Computed values

Within HSE06, interstitial Ga (Gaᵢ) in GaP (charge +2, spin 1/2, about Td symmetry, nucleus: P with 4 Ga at 2.35 to 2.36 Å, 9.74 Å from the atom with the most spin, mean of 12 alike) (remark: the isotropic part lacks core polarization) is found to have an isotropic ³¹P hyperfine coupling a of 5.41 MHz and an axial ³¹P hyperfine coupling b (A∥ = a + 2b) of 0.83 MHz.
Within DD-PBE0 on HSE06 geometries, an indium–phosphorus divacancy (V_{In}–V_{P}) in InP (charge -1, spin 1/2, about C3v symmetry, nucleus: P with 4 In at 2.53 to 2.61 Å, 2.53 Å from the atom with the most spin, mean of 6 alike) (remark: this charge is never the stable one; the isotropic part lacks core polarization) is found to have an isotropic ³¹P hyperfine coupling a of 11.0 MHz and an axial ³¹P hyperfine coupling b (A∥ = a + 2b) of 6.13 MHz.